First-principles data

Zn$_{2}$CuCa$_{2}$SrSi$_{3}$ in Cmcm
functional: DFT (LDA)
net magnetic moment μ: 0.00 Bohr magnetons per atom

Hg$_{8}$Pd$_{20}$Ta$_{11}$ in Immm
functional: r²SCAN+rVV10
net magnetic moment μ: 0.00 Bohr magnetons per atom

Al$_{2}$Rh$_{3}$Cr$_{10}$ in I4/mmm
functional: DFT-r2SCAN
remark: the magnetic order is undecided
net magnetic moment μ: 0.53 Bohr magnetons per atom

SnGa$_{2}$Rh$_{3}$ in P4/mmm
functional: DFT-r2SCAN
net magnetic moment μ: 0.00 Bohr magnetons per atom

Sc7O8 in Fm-3m
functional: DFT-r2SCAN
net magnetic moment μ: 0.00 Bohr magnetons per atom

Ba3VSe5 in I4/mcm
functional: r²SCAN+rVV10
remark: the magnetic order is undecided
net magnetic moment μ: 0.11 Bohr magnetons per atom

Lu7MgW4O24 in P1
functional: r²SCAN+U
remark: the magnetic order is undecided
net magnetic moment μ: 0.03 Bohr magnetons per atom

Ni$_{8}$Ba$_{3}$CsGe$_{2}$As$_{6}$ in P4/mmm
functional: DFT-r2SCAN
net magnetic moment μ: 0.00 Bohr magnetons per atom

YSb5O14 in P21
functional: DFT-r2SCAN
net magnetic moment μ: 0.00 Bohr magnetons per atom

ZnBa$_{3}$O$_{4}$ in P4/mmm
functional: DFT-r2SCAN
net magnetic moment μ: 0.00 Bohr magnetons per atom

Mo$_{2}$SeS$_{3}$ in P3m1
functional: vdW-DF3-opt2
net magnetic moment μ: 0.00 Bohr magnetons per atom

alpha-PbO2 in Pbcn
functional: r²SCAN+rVV10
net magnetic moment μ: 0.00 Bohr magnetons per atom

D019 trititanium aluminide
functional: DFT-PBEsol
net magnetic moment μ: 0.00 Bohr magnetons per atom

Al$_{9}$Co$_{10}$Mn in P1
functional: DFT-r2SCAN
net magnetic moment μ: 0.00 Bohr magnetons per atom

Mo$_{11}$Ta$_{12}$MnO$_{48}$ in Fmmm
functional: r²SCAN+U
remark: the magnetic order is undecided
net magnetic moment μ: 0.01 Bohr magnetons per atom

GdHf$_{16}$PN$_{36}$C$_{9}$ in P3
functional: DFT-r2SCAN
remark: the magnetic order is undecided
net magnetic moment μ: 0.11 Bohr magnetons per atom

Mg$_{10}$Sb$_{2}$Te$_{7}$ in R$\bar{3}$m
functional: r²SCAN+rVV10
net magnetic moment μ: 0.00 Bohr magnetons per atom

Sn$_{2}$RuSc$_{3}$LaSr in P4/mmm
functional: DFT-r2SCAN
net magnetic moment μ: 0.10 Bohr magnetons per atom

AlIn$_{2}$Zn$_{6}$As$_{3}$Se$_{6}$ in Imm2
functional: DFT-r2SCAN
net magnetic moment μ: 0.00 Bohr magnetons per atom

K$_{4}$Na$_{2}$O$_{6}$ in Pbca
functional: HSE06+D3
net magnetic moment μ: 0.00 Bohr magnetons per atom

Nb$_{8}$Na$_{23}$O$_{32}$ in Cm
functional: DFT-r2SCAN
remark: the magnetic order is undecided
net magnetic moment μ: 0.02 Bohr magnetons per atom

Zr$_{9}$Rb$_{2}$N$_{9}$ in P4/nmm
functional: r²SCAN+rVV10
net magnetic moment μ: 0.00 Bohr magnetons per atom

IrRh$_{5}$Co$_{6}$Ta$_{4}$ in I$\bar{4}$m2
functional: DFT-r2SCAN
net magnetic moment μ: 0.38 Bohr magnetons per atom

TaCu$_{15}$Y$_{7}$LiO$_{32}$ in P1
functional: r²SCAN+U
remark: the magnetic order is undecided
net magnetic moment μ: 0.14 Bohr magnetons per atom